{"compound": "luzonite Ga3AlAs4", "system": "substitutional C on the Al site, ordered alloy", "method": "DD-RSH-CAM", "remark": "this method missed its lab check", "highest stable charge state [e]": 1, "lowest value of q among the stable charge states [e]": -1}
{"compound": "monoclinic HfO2", "space_group": "P21/c", "system": "Lu on Hf's site next to Ti on Hf's site, in its lowest form at each charge", "method": "HSE", "remark": "not checked against measurements", "lowest diagonal component of the elastic dipole tensor in its principal axes, for charge state -1 and a Fermi level at the valence band edge (positive if it swells the crystal) [eV]": -3.9, "P_2 (principal elastic dipole components ordered P_1 ≤ P_2 ≤ P_3, positive = expansive), q = -1, E_F = E_VBM [eV]": 0.6, "highest elastic dipole principal value for the defect with charge -1, Fermi level at the top of the valence band (expansion positive) [eV]": 5.1}
{"compound": "the aqueous cleavage of the Ti-O bond of Ti(OH)3-OTi(OH)3 (a cluster model of TiO2) by HF2⁻", "system": "6 further explicit waters, etchant at 1 mol/L, a path on which the metal first binds the new group", "method": "PBE0-D3(BJ)/SMD//B3LYP-D4", "remark": "this method missed its lab check; includes the metal's uptake of water; the metal may hold too few waters; forms with a further bridge, which can be much lower, were left out", "product-complex free energy at 25 °C, referenced to the free reactants [kJ mol⁻¹]": -22.5}
{"compound": "beryllium-doped SiGe (F-43m) with a dopant concentration of 3.7×10²⁰ atoms/cm³ (1.56% of the silicon replaced)", "system": "periodically doped ordered alloy, neutral impurities, r2SCAN cell parameters from before doping, excluding SOC", "method": "LAK on r²SCAN geometries", "remark": "not checked against measurements; the mass is rough, as the band is strongly mixed", "band velocity at the Fermi surface normalized to the undoped band's (corrected for the dopant array's band folding)": 0.95}
{"compound": "empty W site on the Si-terminated C11b WSi2(001) surface", "system": "lowest-energy termination, no surface reconstruction", "method": "RPBE", "remark": "the same calculation in r2SCAN missed its lab check on pure metals' adatoms; a lower path may exist; may not be converged with the cell's size; this ideal face wouldn't be stable in equilibrium", "activation energy for migration [eV]": 1.69}
{"compound": "O vacancy in amorphous In2O3 (in cells of 150 atoms)", "system": "average over sites", "method": "DD-PBE0", "remark": "a learned potential made the glass; not checked against measurements; only 11 of 24 sites gave a value; leaves out sites that trap nothing, so probably too deep for the whole film; some of its traps are shallow in r2SCAN, and may ionise in a larger cell", "E_C − ε(+2/0), both charge states at one site [eV]": -0.50}
{"compound": "TiN(111), with a full layer of O in the places of the next N, and H on one O in three", "system": "C atom (in C2H5Zn; bonded to 3 H and C) of the adsorbed product of the step O-H* + ZnEt2 → O-ZnEt* + C2H6, coverage 1.08 per nm²", "method": "r²SCAN on r²SCAN+rVV10 geometries", "remark": "an idealized termination; the product may have lower forms; the hole is probably overscreened in this small cell", "Bader charge of C with the core hole (hole charge included) [e]": -1.11, "core-hole-induced increase in the adsorbate's Bader electron count (overestimates CT)": 0.39}
{"compound": "aqueous [Fe(C6H4O2)(OH)(H2O)2]⁻", "system": "trigonal bipyramidal, quintet, ligand bound by 2 phenolic O; ligand, in any protonation state: catecholate", "method": "B3LYP-D4/C-PCM with 12 explicit outer waters", "mean Fe–O(phenolic) bond length [angstrom]": 2.111, "average iron–hydroxide bond distance [angstrom]": 1.990, "mean iron–oxygen distance for inner-sphere water ligands [angstrom]": 2.169, "no. of H-bonds donated to outer H₂O": 5, "count of accepted hydrogen bonds from outer-sphere water": 7}
{"compound": "wurtzite GaN", "space_group": "P63mc", "system": "Pd on Ga's site, charge -1, spin 1, about Cs symmetry, nucleus: Pd with 4 N at 2.14 to 2.16 Å, part of the defect and with the most spin", "method": "r²SCAN on HSE06 geometries", "spin density integrated over the atom's Voronoi cell [electrons]": 1.128}
{"compound": "gas-phase dissociative ionization e⁻ + Ti(OMe)4(SMe2) → Ti(OMe)3(SMe2)⁺ + OCH3 + 2 e⁻", "method": "B2GP-PLYP-D3(BJ)//ωB97X-D3(BJ)", "remark": "not checked against measurements", "thermochemical threshold at 0 K [eV]": 8.78}
{"compound": "gallium phosphide", "system": "Cd-O pair (Cd_Ga–O_P), charge -1, spin 1/2, about C3v symmetry, nucleus: Ga with 4 P at 2.36 to 2.38 Å, 4.0 Å from the atom with the most spin, mean of 6 alike", "method": "r²SCAN on HSE06 geometries", "remark": "this charge is never the stable one; probably depends on the cell's size", "spin density integrated over the atom's Voronoi cell [electrons]": 0.016}
{"compound": "polar o-phase (Pca21) ZrO2 containing uncompensated O vacancies at a site concentration of 1.56%", "system": "(111) film, -2% biaxial strain, Zr32O63 supercell, uniform polarization reversal via the tetragonal phase", "method": "LDA", "remark": "the same calculation in r2SCAN+rVV10 missed its lab check; real films switch at far lower fields", "intrinsic coercive field for forward switching, from the steepest slope of the energy path [MV/cm]": 9.7, "theoretical intrinsic coercivity from the steepest slope of the polarization-reversal path, backward [MV/cm]": 9.5}
{"compound": "extra C atom at an interstitial site near the amorphous Al2O3/amorphous InGaZn4O7 interface", "system": "5.7 Å into the amorphous InGaZn4O7 from interface 2, bonded to 3 O at charge +4, bonded to 1 In + 2 O at charge +2", "method": "HSE", "remark": "one site in one model; its depth differs with its charge", "net spin magnetic moment in charge state +3 [μ_B]": 1, "nearest-neighbour distance of the C atom (C–O), q = +3 [angstrom]": 1.224, "IAO charge on the carbon atom (q = +3) [e]": 0.47, "Hirshfeld spin population of the most spin-polarized atom, C, charge state +3 [μ_B]": 0.52}
{"compound": "ferroelectric o-phase (Pca21) Hf0.5Zr0.5O2 (001) layer between two grounded Mo (110) contacts", "system": "film of 8 cation layers, cation-ordered alloy, lattice-matched bcc Mo, sharp interfaces and one domain, cubic fluorite as the P = 0 reference, first metal plane of the top electrode made of Ru", "method": "LDA on r²SCAN+rVV10 geometries", "remark": "not checked against measurements; an electrode reconstructed; such voltages were far off in lab checks, mostly with the wrong sign", "built-in bias V_bi (TE minus BE electron barrier, D = 0) [V]": 0.57}
{"compound": "(0001) face of beta-Si3N4 carrying 6.0 OH and 6.0 NH groups per square nanometer", "system": "etch step (*N)2SiF2 + HF(g) → (*N)SiF3 + *NH (HF breaking the Si-N back bond; once the site has reacted with 1 HF; the site also has a dative bond to *NH2), in-plane cell area of 1.50 nm²", "method": "rev-vdW-DF2//r²SCAN+rVV10", "remark": "r2SCAN+rVV10 missed its lab check on barriers; the saddle covers only part of the step; the surface is metastable, as it has a lower form", "E_act (adsorbed reactants → TS) [eV]": 0.74, "barrier height relative to the separated reactants [eV]": 0.06, "ΔE‡_rev [eV]": 0.90}
{"compound": "vacant O site in amorphous In–Hf–Zn oxide (In:Hf:Zn = 3:1:2)", "system": "average over sites", "method": "HSE", "remark": "a learned potential made the glass; probably too shallow; leaves out levels buried in the valence band, so may be too shallow; some of its traps are shallow in r2SCAN, and may ionise in a larger cell", "E_d − E_C (filled KS defect level), q = 0 [eV]": -1.36}
{"compound": "quartz (silica)", "space_group": "P3_221", "system": "F-vacancy pair (F_O–Vac_O), overall spin moment 0 μB when the defect charge is +3, 1 μB when it is +2, metastable arrangement when it is +3", "method": "r²SCAN", "remark": "one charge is never the lowest (negative U); the pair isn't bound at some charges; an unsure charge correction; one vibration describes it poorly; from an extrapolated curve; such values missed their lab check", "Huang–Rhys factor S for relaxation in charge state +3 from the geometry of charge state +2": 65}
{"compound": "SiHI2/CO-covered δ-Ni2Si(100) (b < a < c, Ni-terminated, 5.7 CO/nm²)", "system": "A = 1.05 nm²", "method": "rev-vdW-DF2", "remark": "this method missed its lab check on clean surfaces; the layer rearranges into a higher form than its reference, and a lower one may exist", "formation energy w.r.t. HI(g) + SiH4(g) + H2(g) [eV]": -3.12}
{"compound": "substrate-free Hf0.5Zr0.5O2 film 6 cation layers thick, cut parallel to the (001) plane of the monoclinic P21/c crystal", "system": "layer-ordered Hf/Zr, (2×1) surface cell, no adsorbates, 2 La on Hf sites with 1 O vacancy per 53 Å² cell, dopants in the middle layers", "method": "PBEsol on r²SCAN+rVV10 geometries", "remark": "not checked against measurements", "La solution energy with hexagonal La2O3 as reactant and monoclinic HfO2 as product [eV per La]": 0.389}
{"compound": "single Mg adatom on Si(100)-(2×1), with one OH and one H on each dimer, and every OH on the same side of the row", "method": "transition-state theory on HSE06//r²SCAN+rVV10", "remark": "the same calculation in r2SCAN+rVV10 missed its lab check on barriers; the adatom is only metastable, as it can react with the surface; the prefactor is assumed, and may be tenfold off", "hop frequency per pathway in the second easiest direction at 25 °C [s⁻¹]": 3.1e+07, "hop frequency per pathway in the second easiest direction at 100 °C [s⁻¹]": 4.5e+08, "hop frequency per pathway in the second easiest direction at 250 °C [s⁻¹]": 1e+10, "hop frequency per pathway in the second easiest direction at 400 °C [s⁻¹]": 6.3e+10}
{"compound": "pristine monoclinic ZrO2(-111)", "system": "ligand transfer O* + BF3 → O-BF2* + F*, which hands F to a top Zr atom (originally bonded to 6 O), cell area 1.33 nm²", "method": "rev-vdW-DF2//r²SCAN+rVV10", "remark": "not checked against measurements; a higher saddle may lie on the way; the ligand ends on another atom; the saddle covers only a later part of the step", "E(TS) − E(adsorbed state) [eV]": 0.22, "TS energy relative to separated reactants [eV]": -1.88}
{"compound": "SiHCl3* → SiHCl2* + Cl* on Ni/Si-terminated NiSi(111) with 1.9 Cp/nm² preadsorbed", "system": "A = 1.54 nm²", "method": "rev-vdW-DF2", "remark": "the surface itself rearranges; the layer rearranges into a higher form than its reference, and a lower one may exist; a lower path, on which other bonds change too, may exist; the saddle is mainly another motion than the bond's breaking", "breaking Si-Cl bond distance at the TS [angstrom]": 2.06, "TS imaginary mode frequency with a frozen slab (absolute value) [cm^-1]": 84, "net charge on the adsorbate at the saddle point (Bader partitioning) [e]": -0.14, "ZPE difference between transition state and initial state [eV]": -0.02}
{"compound": "the reaction Al(N(CH3)2)2(Cp)* → Al(N(CH3)2)(Cp)* + N(CH3)2* on Al/Cu-terminated θ-CuAl2(101)", "method": "RPBE//rev-vdW-DF2", "remark": "the surface itself rearranges", "forward barrier E_a,fwd, referenced to the adsorbed reactant [eV]": 0.31}
{"compound": "amorphous oxide of In and Zn in the atomic ratio 2:1", "system": "O atom (bonded to 3 In and 1 Zn at 2.10 to 2.30 Å), defect-free quenched configuration #7", "method": "r²SCAN with semicore states", "remark": "such values missed their lab check; a learned potential made the glass", "¹⁷O QCC (C_Q) [MHz]": 1.36}